α-cristobalite SiO₂(101) slab bearing 4.9 single silanols (≡Si-OH) per square nanometer of surface, band of the bend of OH bonded to Si (mixed with the Si-O stretch of OH bonded to Si; motion of the slab's own bonds; the higher in wavenumber of 2 such; one mode per cell) at the reacting site before the step O-HfCl3* + glycol → O-HfCl2(OCH2CH2OH)* + HCl (earlier: HfCl4 binds at O-H and loses Cl as HCl), computational cell 1.6 nm² in area; rev-vdW-DF2 (remark: not checked against measurements); infrared intensity (per cell, field normal to the surface) 9.3 km/mol